Simulation summary

crystal	system	theory	Au–O_sulfuryl distance [angstrom]	bond distance between gold and the hydroxyl oxygen [angstrom]	minimum Au–O(H2O) bond distance [angstrom]	longest Au–O(H2O) bond [angstrom]
[Au(SO4)(OH)(H2O)2] in water	square planar, singlet, ligand bound by 1 sulfuryl O; ligand, in any protonation state: sulfate	B3LYP-D4/C-PCM with no outer waters	1.978	1.949	2.062	2.073